Simulation summary

compound  case  functional  result
gas-phase reaction CoCp2 + SiF(OSiH3)3 → CoCpF + Si(OSiH3)3(cyclo[CHCHCHCHCH])  second reactant: a molecular model of a fluoride; surface modeled: silica  ωB97X-D3(BJ)  entropy change from the separated reactants to the quartet transition state at 298 K and 1 bar -198.8 J/(mol K); change in zero-point energy from the separated reactants to the quartet-path transition state 4.8 kJ mol⁻¹
formation of Ga(CH2)(CH3)2 and CHF3 from Ga(CH3)3 and CF3 via gas-phase abstraction  -  ωB97X-D3(BJ)  entropy change from separated reactants to the transition state on the doublet potential energy surface at 298 K and 1 bar -139.2 J/(mol K); ΔZPE‡ (doublet, relative to separated reactants) -10.2 kJ mol⁻¹